Sc2GaAlN4 (space group Cm) by GGA-PBE -> formation energy -1.18 eV/atom
HgInGaTe4 (space group I-4) by r²SCAN -> formation energy -0.39 eV/atom